{"formula": "W2AlSi3", "sg": "P4mm", "case": "wavelength: 555, thickness: 200", "xc": "PBEsol", "CIE b*": -2, "chroma in the L*a*b* color space": 2, "fraction of incident solar radiation absorbed by a flat surface [%]": 55, "visible light transmission (VLT) at 200 nm film thickness [%]": 0.00, "energy width of the hyperbolic regime [eV]": 0.02, "reflectance contrast between polarisations at 555 nm [points]": 10}
{"formula": "Ti2NbSn", "sg": "Cmcm", "case": "wavelength: 633, thickness: 10", "xc": "PBEsol", "CIE b*": 3, "chroma in the L*a*b* color space": 3, "fraction of incident solar radiation absorbed by a flat surface [%]": 43, "visible light transmission (VLT) at 10 nm film thickness [%]": 20, "energy width of the hyperbolic regime [eV]": 0.00, "reflectance contrast between polarisations at 633 nm [points]": 6}